First-principles data

| Compound | Theory | Remark | Electronic dielectric constant | Static dielectric constant |
|---|---|---|---|---|
| a-Ge<sub>0.29</sub>Si<sub>0.32</sub>Se<sub>0.39</sub> | r2SCAN+rVV10 | a learned potential made the glass | 10.4 | 13.8 |
| amorphous Si79Al11Zn10 oxide | r2SCAN+rVV10 | a learned potential made the glass; the cells have voids | 2.29 | 4.63 |
| a-Al<sub>0.5</sub>Y<sub>0.38</sub>Zr<sub>0.12</sub>O<sub>1.56</sub> | r2SCAN+rVV10 | a learned potential made the glass | 3.48 | 13.5 |
| a-Sn<sub>0.62</sub>Al<sub>0.38</sub>O<sub>1.81</sub> | r2SCAN+rVV10 | a learned potential made the glass | 3.87 | 13.1 |
| a-Sn<sub>0.72</sub>W<sub>0.18</sub>Si<sub>0.1</sub>O<sub>2.18</sub> | r2SCAN+rVV10 | a learned potential made the glass | 3.94 | 12.7 |
| a-Hf<sub>0.51</sub>Zr<sub>0.29</sub>Y<sub>0.12</sub>Ti<sub>0.08</sub>O<sub>1.94</sub> | r2SCAN+rVV10 | a learned potential made the glass | 4.50 | 22.7 |
| amorphous silicon boron oxynitride (B/(Si+B) = 0.49, N/(N+O) = 0.26) | r2SCAN+rVV10 | a learned potential made the glass | 2.44 | 4.12 |
| a-In<sub>0.41</sub>Si<sub>0.24</sub>Ga<sub>0.22</sub>Sn<sub>0.13</sub>O<sub>1.69</sub> | r2SCAN+rVV10 | a learned potential made the glass | 3.58 | 12.0 |
| amorphous LaScO3 | r2SCAN+rVV10 | a learned potential made the glass | 4.34 | 24.9 |
| a-Hf<sub>0.5</sub>Al<sub>0.37</sub>Ta<sub>0.13</sub>O<sub>1.88</sub> | r2SCAN+rVV10 | a learned potential made the glass | 3.94 | 17.1 |
| a-La<sub>0.41</sub>Zr<sub>0.3</sub>Ta<sub>0.29</sub>O<sub>1.94</sub> | r2SCAN+rVV10 | a learned potential made the glass | 4.38 | 24.3 |
| amorphous In71Sn29 oxide | r2SCAN+rVV10 | a learned potential made the glass | 4.46 | 15.4 |
| amorphous aluminum silicon oxynitride (Si/(Al+Si) = 0.4, N/(N+O) = 0.08) | r2SCAN+rVV10 | a learned potential made the glass | 2.68 | 6.92 |
| amorphous silicon-nitrogen-hydrogen (55 at.% Si, 8 at.% N and 37 at.% H, mass density 2.264 g cm⁻³) | r2SCAN+rVV10 | a learned potential made the glass | 10.9 | 13.7 |
| amorphous silicon boron oxynitride (B/(Si+B) = 0.34, N/(N+O) = 0.59) | r2SCAN+rVV10 | a learned potential made the glass | 3.14 | 5.75 |
| a-Bi<sub>0.63</sub>Pb<sub>0.24</sub>Zn<sub>0.13</sub>O<sub>1.32</sub> | r2SCAN+rVV10 | a learned potential made the glass; the cells have voids | 5.09 | 23.1 |
| a-Zr–Si–O (16.7 at.% Zr, 16.7 at.% Si and 66.7 at.% O) | r2SCAN+rVV10 | a learned potential made the glass | 3.31 | 11.7 |
| amorphous Hf38Zr29La21Mg12 oxide | r2SCAN+rVV10 | a learned potential made the glass | 4.31 | 21.9 |
| a-Si<sub>0.5</sub>K<sub>0.29</sub>P<sub>0.21</sub>O<sub>1.67</sub> | r2SCAN+rVV10 | a learned potential made the glass | 2.21 | 5.56 |
| a-Pb<sub>0.4</sub>Te<sub>0.6</sub>O<sub>1.6</sub> | r2SCAN+rVV10 | a learned potential made the glass | 4.62 | 25.2 |
| a-Si<sub>0.57</sub>B<sub>0.43</sub>O<sub>1.78</sub> | r2SCAN+rVV10 | a learned potential made the glass; the cells have voids | 2.10 | 3.57 |
| amorphous La51Al34Zr15 oxynitride with 16% N | r2SCAN+rVV10 | a learned potential made the glass | 4.20 | 19.9 |
| amorphous silicon-carbon-hydrogen (46 at.% Si, 47 at.% C and 7 at.% H, mass density 2.418 g cm⁻³) | r2SCAN+rVV10 | a learned potential made the glass; the glass is under strong stress | 7.23 | 11.5 |
| amorphous 64.5In2O3-17.3Ga2O3-18.2SiO2 (mol%) | r2SCAN+rVV10 | a learned potential made the glass | 4.11 | 14.1 |
| a-Si<sub>0.6</sub>Sr<sub>0.24</sub>Ca<sub>0.16</sub>O<sub>1.6</sub> | r2SCAN+rVV10 | a learned potential made the glass | 2.59 | 7.73 |
| amorphous Hf71Al29 oxynitride with 30% N | r2SCAN+rVV10 | a learned potential made the glass | 4.93 | 20.9 |
| a-Ta<sub>0.8</sub>Ge<sub>0.2</sub>O<sub>2.4</sub> | r2SCAN+rVV10 | a learned potential made the glass | 3.97 | 17.7 |
| a-Hf<sub>0.57</sub>Sr<sub>0.43</sub>O<sub>1.57</sub> | r2SCAN+rVV10 | a learned potential made the glass | 3.68 | 15.3 |
| amorphous Al35Hf35Zr30 oxide | r2SCAN+rVV10 | a learned potential made the glass | 3.99 | 18.0 |
| a-Pb<sub>0.46</sub>Ga<sub>0.4</sub>Te<sub>0.14</sub>O<sub>1.34</sub> | r2SCAN+rVV10 | a learned potential made the glass | 4.31 | 17.8 |
| amorphous silicon-nitrogen-hydrogen (67 at.% Si, 23 at.% N and 10 at.% H, mass density 2.348 g cm⁻³) | r2SCAN+rVV10 | a learned potential made the glass | 11.5 | 14.4 |
| a-Ga<sub>0.37</sub>Mg<sub>0.29</sub>In<sub>0.28</sub>Sn<sub>0.06</sub>O<sub>1.39</sub> | r2SCAN+rVV10 | a learned potential made the glass | 3.75 | 13.8 |